First-principles data

- breyite (calcium metasilicate) (P-1): LDA (remark: doubtful: it includes the strain energy of another functional's geometry) heat of formation -3.38 eV/atom; vs observed: formation enthalpy -1635 kJ/mol, or -3.389 eV/atom (triclinic)
- trigonal TiSiC2 (P3m1), (11-20) surface plane, 9.7 Å thick layer: LDA (remark: doubtful: it includes the strain energy of another functional's geometry) E_surf 2.18 J/m²